Calculations on the (001) surface of rock-salt PbSe (Fm-3m) (18.5 Å film) with PBEsol yield a mean nearest-neighbour (NN) spacing of 2.909 Å, a geometric slab thickness excluding atomic radii of 15.15 Å and a minimum distance between any two atoms of 2.865 Å.
With PBEsol, we obtain for the (010) surface of CoFe (Cmmm) (15.9 Å film) a mean nearest-neighbour (NN) spacing of 2.405 Å, a geometric slab thickness excluding atomic radii of 14.11 Å and a minimum distance between any two atoms of 2.357 Å.
Calculations on the (111) surface of Fe3Ge (Pm-3m) (4.1 Å film) with PBEsol yield a mean nearest-neighbour (NN) spacing of 2.448 Å, a geometric slab thickness excluding atomic radii of 2.537 Å and a minimum distance between any two atoms of 2.410 Å.
With PBE, we obtain for C16 Al2Cu(101) (5.7 Å film) a mean nearest-neighbour (NN) spacing of 2.491 Å, a geometric slab thickness excluding atomic radii of 4.265 Å and a minimum distance between any two atoms of 2.432 Å.
Calculations on CrTiCN(110) (P4/mmm) (4.2 Å film) with LDA (remark: doubtful) yield a mean nearest-neighbour (NN) spacing of 1.951 Å, a geometric slab thickness excluding atomic radii of 2.106 Å and a minimum distance between any two atoms of 1.870 Å.
With PBEsol, we obtain for BeSiP2(11-20) (R3m) (9.0 Å film) a mean nearest-neighbour (NN) spacing of 2.144 Å, a geometric slab thickness excluding atomic radii of 7.759 Å and a minimum distance between any two atoms of 2.061 Å.
With r2SCAN, we obtain for the (010) surface of SnGeSiN4 (P21/m) (4.7 Å film) a mean nearest-neighbour (NN) spacing of 1.761 Å, a geometric slab thickness excluding atomic radii of 3.752 Å and a minimum distance between any two atoms of 1.619 Å.
With rVV10, we obtain for a nanosheet of lead(II) bromide (P6_3mc) (1 layer) a mean nearest-neighbour (NN) spacing of 3.083 Å, a thickness excluding van der Waals radii of 3.463 Å and a length of lattice vector a of 4.418 Å.
Calculations on a nanosheet of 1T-PtSSe (1 layer) with PBE+D3(BJ) yield a mean nearest-neighbour (NN) spacing of 2.444 Å, a thickness excluding van der Waals radii of 2.580 Å and a length of lattice vector a of 3.619 Å.
With PBE, we obtain for cubic calcium fluoride(111) (9.6 Å film) a mean nearest-neighbour (NN) spacing of 2.381 Å, a geometric slab thickness excluding atomic radii of 7.990 Å and a minimum distance between any two atoms of 2.376 Å.
Calculations on a nanosheet of SrCa3Cd4Br16 with PBE yield a mean nearest-neighbour (NN) spacing of 2.850 Å, a thickness excluding van der Waals radii of 3.230 Å, a length of lattice vector a of 14.52 Å, a unit-cell parameter b of 16.82 Å, an average distance from Ca to its 6 nearest neighbors of 2.921 Å and an average distance from Sr to its 6 nearest neighbors of 3.048 Å.
With r2SCAN, we obtain for orthorhombic ruthenium diboride(100) (8.6 Å film) a mean nearest-neighbour (NN) spacing of 1.885 Å, a geometric slab thickness excluding atomic radii of 7.000 Å and a minimum distance between any two atoms of 1.708 Å.
Calculations on In3NPAs(11-20) (P3m1) (6.0 Å film) with PBEsol yield a mean nearest-neighbour (NN) spacing of 2.340 Å, a geometric slab thickness excluding atomic radii of 4.910 Å and a minimum distance between any two atoms of 2.078 Å.
Calculations on ReCoSi2(001) (P2_1) (14.0 Å film) with PBEsol yield a mean nearest-neighbour (NN) spacing of 2.334 Å, a geometric slab thickness excluding atomic radii of 12.45 Å and a minimum distance between any two atoms of 2.240 Å.
With PBEsol, we obtain for the (100) surface of ZrTiO4 (I-4m2) (7.8 Å film) a mean nearest-neighbour (NN) spacing of 1.907 Å, a geometric slab thickness excluding atomic radii of 6.633 Å and a minimum distance between any two atoms of 1.766 Å.
Calculations on ordered Mg0.5Zn0.5Se(11-20) (R3m) (10.2 Å film) with PBEsol yield a mean nearest-neighbour (NN) spacing of 2.442 Å, a geometric slab thickness excluding atomic radii of 8.674 Å and a minimum distance between any two atoms of 2.368 Å.
With PBE, we obtain for W2MoSi4Ge2(001) (C2) (6.7 Å film) a mean nearest-neighbour (NN) spacing of 2.534 Å, a geometric slab thickness excluding atomic radii of 4.969 Å and a minimum distance between any two atoms of 2.447 Å.
Calculations on FeCo2Ni2(100) (C2/m) (7.1 Å film) with PBEsol yield a mean nearest-neighbour (NN) spacing of 2.383 Å, a geometric slab thickness excluding atomic radii of 6.153 Å and a minimum distance between any two atoms of 2.362 Å.
With PBEsol, we obtain for MgCuSn(110) (F-43m) (8.7 Å film) a mean nearest-neighbour (NN) spacing of 2.624 Å, a geometric slab thickness excluding atomic radii of 6.637 Å and a minimum distance between any two atoms of 2.591 Å.
With PBEsol, we obtain for SnGe4SeTe4(11-20) (R3m) (4.2 Å film) a mean nearest-neighbour (NN) spacing of 2.714 Å, a geometric slab thickness excluding atomic radii of 2.374 Å and a minimum distance between any two atoms of 2.540 Å.
Calculations on the (10-10) surface of hcp Y (P63/mmc) (9.3 Å film) with PBEsol yield a mean nearest-neighbour (NN) spacing of 3.413 Å, a geometric slab thickness excluding atomic radii of 7.093 Å and a minimum distance between any two atoms of 3.379 Å.
With PBEsol, we obtain for the (110) surface of CsCl-type CsI (Pm-3m) (15.9 Å film) a mean nearest-neighbour (NN) spacing of 3.874 Å, a geometric slab thickness excluding atomic radii of 12.75 Å and a minimum distance between any two atoms of 3.844 Å.
With PBEsol, we obtain for TaMo2(100) (Fmmm) (4.8 Å film) a mean nearest-neighbour (NN) spacing of 2.515 Å, a geometric slab thickness excluding atomic radii of 2.978 Å and a minimum distance between any two atoms of 2.456 Å.
With PBEsol, we obtain for the (100) surface of stishovite (silica) (6.3 Å film) a mean nearest-neighbour (NN) spacing of 1.728 Å, a geometric slab thickness excluding atomic radii of 5.978 Å and a minimum distance between any two atoms of 1.692 Å.
With PBEsol, we obtain for the (110) surface of L10 PtFe (P4/mmm) (7.6 Å film) a mean nearest-neighbour (NN) spacing of 2.605 Å, a geometric slab thickness excluding atomic radii of 5.628 Å and a minimum distance between any two atoms of 2.604 Å.
Calculations on Fe2CoMn(110) (P4/mmm) (7.8 Å film) with PBEsol yield a mean nearest-neighbour (NN) spacing of 2.380 Å, a geometric slab thickness excluding atomic radii of 5.956 Å and a minimum distance between any two atoms of 2.336 Å.
With PBEsol, we obtain for ditantalum boride(001) (Pbcn) (5.6 Å film) a mean nearest-neighbour (NN) spacing of 2.219 Å, a geometric slab thickness excluding atomic radii of 3.409 Å and a minimum distance between any two atoms of 2.203 Å.
With PBE, we obtain for IrCuAl4(11-20) (R-3m) (8.3 Å film) a mean nearest-neighbour (NN) spacing of 2.478 Å, a geometric slab thickness excluding atomic radii of 6.127 Å and a minimum distance between any two atoms of 2.453 Å.
With PBEsol, we obtain for cuprite-type silver(I) oxide(111) (5.4 Å film) a mean nearest-neighbour (NN) spacing of 2.046 Å, a geometric slab thickness excluding atomic radii of 4.179 Å and a minimum distance between any two atoms of 2.018 Å.
Calculations on zirconium dioxide(100) (Pca2_1) (5.3 Å film) with PBE yield a mean nearest-neighbour (NN) spacing of 2.019 Å, a geometric slab thickness excluding atomic radii of 4.550 Å and a minimum distance between any two atoms of 2.014 Å.
Calculations on 2H delafossite copper gallium oxide(11-20) (4.5 Å film) with PBE yield a mean nearest-neighbour (NN) spacing of 1.852 Å, a geometric slab thickness excluding atomic radii of 3.109 Å and a minimum distance between any two atoms of 1.832 Å.
With PBEsol, we obtain for PbSi2Ge3(010) (Imm2) (12.2 Å film) a mean nearest-neighbour (NN) spacing of 2.465 Å, a geometric slab thickness excluding atomic radii of 11.51 Å and a minimum distance between any two atoms of 2.382 Å.